At the r²SCAN+rVV10 level, monoclinic C₈H₁₂BGaIN₄S₂ (C2/m) shows a mean Bader basin volume (Ga) of 16.4 Å³, a mean Bader basin volume (B) of 2.5 Å³, a mean Bader basin volume (C) of 9.3 Å³, a mean Bader basin volume (N) of 11.4 Å³, a mean Bader basin volume (H) of 7.2 Å³ and a mean Bader basin volume (S) of 28.6 Å³. According to r²SCAN, BaCu4Sb2 (R-3m) has a mean Bader basin volume (Ba) of 28.7 Å³, a mean Bader basin volume (Cu) of 14.1 Å³ and a mean Bader basin volume (Sb) of 29.3 Å³. At the r²SCAN level, tetragonal ScZr₂Rh (I4/mmm) shows a mean Bader basin volume (Sc) of 11.8 Å³, a mean Bader basin volume (Zr) of 22.0 Å³ and a mean Bader basin volume (Rh) of 24.9 Å³. According to r²SCAN+rVV10, monoclinic PdAu₂F₈ (C2/m) has a mean Bader basin volume (Pd) of 11.4 Å³, a mean Bader basin volume (Au) of 17.4 Å³ and a mean Bader basin volume (F) of 13.7 Å³. At the r²SCAN level, rhombohedral V₂Mn₃Ru₃ (R3m) shows a mean Bader basin volume (V) of 9.8 Å³, a mean Bader basin volume (Mn) of 11.5 Å³ and a mean Bader basin volume (Ru) of 17.9 Å³. According to r²SCAN+U, monoclinic Tl₂AgUBr₈ (P2/m) has a mean Bader basin volume (Tl) of 34.3 Å³, a mean Bader basin volume (Ag) of 26.1 Å³, a mean Bader basin volume (U) of 18.8 Å³ and a mean Bader basin volume (Br) of 40.5 Å³. According to r²SCAN, tetragonal La₂YCu₂ (P4/mbm) has a mean Bader basin volume (La) of 26.2 Å³, a mean Bader basin volume (Y) of 25.6 Å³ and a mean Bader basin volume (Cu) of 26.1 Å³. At the r²SCAN level, orthorhombic Ag₃SbS₄ (Pmn2₁) shows a mean Bader basin volume (Ag) of 22.5 Å³, a mean Bader basin volume (Sb) of 19.6 Å³ and a mean Bader basin volume (S) of 26.7 Å³. According to r²SCAN, orthorhombic ZrFeSi₂ (Pnma) has a mean Bader basin volume (Zr) of 13.0 Å³, a mean Bader basin volume (Fe) of 12.9 Å³ and a mean Bader basin volume (Si) of 15.4 Å³. According to r²SCAN, trigonal HfZrCSb (P3̄m1) has a mean Bader basin volume (Hf) of 13.5 Å³, a mean Bader basin volume (Zr) of 13.8 Å³, a mean Bader basin volume (C) of 15.2 Å³ and a mean Bader basin volume (Sb) of 28.3 Å³. At the r²SCAN+U level, orthorhombic MnIn₂SbO₈ (Cmmm) shows a mean Bader basin volume (Mn) of 6.9 Å³, a mean Bader basin volume (In) of 11.1 Å³, a mean Bader basin volume (Sb) of 9.4 Å³ and a mean Bader basin volume (O) of 12.9 Å³. At the r²SCAN level, orthorhombic UPtGe (Pnma) shows a mean Bader basin volume (U) of 20.3 Å³, a mean Bader basin volume (Pt) of 22.7 Å³ and a mean Bader basin volume (Ge) of 17.3 Å³. At the r²SCAN level, La2PdSi (Amm2) shows a mean Bader basin volume (La) of 24.6 Å³, a mean Bader basin volume (Pd) of 28.1 Å³ and a mean Bader basin volume (Si) of 28.0 Å³. According to r²SCAN+U+rVV10, V3SBr4Cl3 (Cm) has a mean Bader basin volume (V) of 9.8 Å³, a mean Bader basin volume (S) of 27.1 Å³, a mean Bader basin volume (Br) of 31.1 Å³ and a mean Bader basin volume (Cl) of 27.9 Å³. At the r²SCAN+rVV10 level, hexagonal InMo₃Te₃ (P6₃/m) shows a mean Bader basin volume (In) of 27.8 Å³, a mean Bader basin volume (Mo) of 15.2 Å³ and a mean Bader basin volume (Te) of 34.6 Å³. At the r²SCAN level, triclinic Li₂Ag₄P₆O₁₈·2H₂O (P1̄) shows a mean Bader basin volume (Li) of 3.1 Å³, a mean Bader basin volume (Ag) of 19.7 Å³, a mean Bader basin volume (H) of 1.7 Å³, a mean Bader basin volume (P) of 2.9 Å³ and a mean Bader basin volume (O) of 16.0 Å³. According to r²SCAN, orthorhombic CaLaRh₂In₄ (Amm2) has a mean Bader basin volume (Ca) of 14.3 Å³, a mean Bader basin volume (La) of 23.0 Å³, a mean Bader basin volume (Rh) of 23.8 Å³ and a mean Bader basin volume (In) of 24.2 Å³. At the r²SCAN+rVV10 level, rhombohedral K₂PbNp₃S₈ (R3m) shows a mean Bader basin volume (K) of 22.3 Å³, a mean Bader basin volume (Pb) of 33.8 Å³, a mean Bader basin volume (Np) of 19.4 Å³ and a mean Bader basin volume (S) of 34.8 Å³. According to r²SCAN, monoclinic Sc₆Ge₂SiTe₃ (C2/m) has a mean Bader basin volume (Sc) of 12.0 Å³, a mean Bader basin volume (Ge) of 32.2 Å³, a mean Bader basin volume (Si) of 32.1 Å³ and a mean Bader basin volume (Te) of 37.2 Å³. According to r²SCAN, BaLa8Ir4 (C2/m) has a mean Bader basin volume (Ba) of 49.7 Å³, a mean Bader basin volume (La) of 33.4 Å³ and a mean Bader basin volume (Ir) of 37.9 Å³. At the r²SCAN+U+rVV10 level, triclinic NaFe₂I₂Br₆ (P1̄) shows a mean Bader basin volume (Na) of 9.6 Å³, a mean Bader basin volume (Fe) of 12.9 Å³, a mean Bader basin volume (I) of 47.4 Å³ and a mean Bader basin volume (Br) of 40.3 Å³. At the r²SCAN+rVV10 level, BaLaCuTe3 (P21/m) shows a mean Bader basin volume (Ba) of 28.6 Å³, a mean Bader basin volume (La) of 23.3 Å³, a mean Bader basin volume (Cu) of 16.4 Å³ and a mean Bader basin volume (Te) of 45.3 Å³. According to r²SCAN, Bi6IrO12 (R-3) has a mean Bader basin volume (Bi) of 18.5 Å³, a mean Bader basin volume (Ir) of 11.1 Å³ and a mean Bader basin volume (O) of 13.8 Å³. According to r²SCAN, tetragonal Pu₅Os₃ (I4/mcm) has a mean Bader basin volume (Pu) of 20.4 Å³ and a mean Bader basin volume (Os) of 24.4 Å³.